Calculated properties

transition-state theory on rev-vdW-DF2//r²SCAN+rVV10 predicts that the ligand transfer Cl* + Ga(CH3)3 → CH3* + GaCl(CH3)2, which hands CH3 to a top Hf atom (originally bonded to 4 O and 3 Cl) on chlorinated monoclinic HfO2(-111), with 9.2 Cl per nm² (1.31 nm² cell) (remark: r2SCAN+rVV10 missed its lab check on barriers; a lower path may exist; includes the strain of a crowded layer; the saddle may be that of another motion) has a log10(rate/s⁻¹) per free site, from the gas at 1 Torr and 150 °C of -14.7, a log10(rate/s⁻¹) per free site, from the gas at 1 Torr and 250 °C of -12.2, a log10(rate/s⁻¹) per free site, from the gas at 1 Torr and 350 °C of -10.5, a common logarithm of the elementary-step rate constant in s⁻¹ at 150 °C, referenced to the adsorbed state of -7.0, a common logarithm of the elementary-step rate constant in s⁻¹ at 250 °C, referenced to the adsorbed state of -3.7 and a common logarithm of the elementary-step rate constant in s⁻¹ at 350 °C, referenced to the adsorbed state of -1.5. DFT (PBEsol) gives the band of the antisymmetric Si-N stretch of NH bonded to two Si (mixed with the Si-O stretch of OH bonded to Si; bend of OH bonded to Si; 11 modes per cell) on β-Si3N4(0001) with 6.0 OH and 6.0 NH per nm² (1.5 nm² cell) (remark: not checked against measurements; rough, from few k-points) an IR intensity per cell summed over both in-plane directions of 3200 km/mol. DD-RSH-CAM gives a silver atom occupying a hafnium lattice site in HfO4Zr [P-1] (an ordered alloy) a shortest Ag–O bond length, q = +1 of 1.94 angstrom, a distance of the Ag atom from the lattice site, charge +1 of 0.64 angstrom, a shortest Ag–O bond length, q = -1 of 1.92 angstrom, a distance of the Ag atom from the lattice site, charge -1 of 0.75 angstrom, a shortest Ag–O bond length, q = -2 of 2.06 angstrom and a distance of the Ag atom from the lattice site, charge -2 of 0.50 angstrom. transition-state theory with Eckart tunneling on PW6B95-D3(BJ)//ωB97X-D3(BJ) predicts that the gas-phase silylation Ir(acac)(CO)2 + Si2Cl6 → Ir(SiCl3)(CO)2 + SiCl3OC(CH3)(CHC(CH3)(O)) (acac: acetylacetonate) (remark: not checked against measurements; part of the path wasn't followed, so the barrier may be higher; the pair may be trapped as a complex) has a log10 of the bimolecular rate constant in cm³/(molecule·s) at 100 °C (high-pressure limit) of -32.4, a log10 of the bimolecular rate constant in cm³/(molecule·s) at 200 °C (high-pressure limit) of -28.9, a log10 of the bimolecular rate constant in cm³/(molecule·s) at 300 °C (high-pressure limit) of -26.6 and a log10 of the bimolecular rate constant in cm³/(molecule·s) at 400 °C (high-pressure limit) of -24.9. harmonic transition-state theory on r²SCAN+rVV10//rev-vdW-DF2 gives the reaction CH3CH2I* → CH3CHI* + H* on Ir(111) precovered with 1.9 hfac per nm² (1.61 nm² cell, hfac: hexafluoroacetylacetonate) (remark: the same calculation in rev-vdW-DF2 missed its lab check on clean surfaces' barriers) a 200 °C forward rate constant, log10(k/s⁻¹) of 5.5, a 300 °C forward rate constant, log10(k/s⁻¹) of 6.6, a 400 °C forward rate constant, log10(k/s⁻¹) of 7.4 and a log10 of the backward rate constant in site⁻¹ s⁻¹ at 300 °C and unit coverages of 6.9. r²SCAN + T-matrix and Boltzmann transport gives a germanium atom occupying a zirconium lattice site in baddeleyite (O2Zr) (neutral, 1e20 defects/cm³, axes a < b < c) (remark: this method missed its lab check; the host's anharmonic force constants fit less well than usual) a κL along a at 300 K of 9.41 W/mK, a lattice contribution to the thermal conductivity along [010] at 300 K of 10.6 W/mK and a lattice contribution to the thermal conductivity normal to both the a and b axes at 300 K of 8.34 W/mK. r²SCAN+rVV10//rev-vdW-DF2 predicts that the reaction MoHCp(CO)3* → MoH(CO)3* + (Cp)* on Mo(110) precovered with 9.1 NH per nm² (1.75 nm² cell) (remark: the same calculation in rev-vdW-DF2 missed its lab check on clean surfaces' barriers; an adsorbed state may be short-lived; it may split as it lands; the layer has a lower arrangement that the search missed; the barrier may be far too high, as the path may not begin at the reactant's lowest pose; only an estimate, as no saddle converged) has an intrinsic activation energy of the surface step, from the adsorbed reactant of 3.28 eV. rev-vdW-DF2 gives methanol adsorbed on clean Nb(110) (coverage 0.81 per nm², intact) (remark: the same calculation in r2SCAN+rVV10 missed its lab check; at best metastable, as a reacted form is lower in r2SCAN+rVV10) an adsorption energy, negative when adsorption is favourable of -0.88 eV.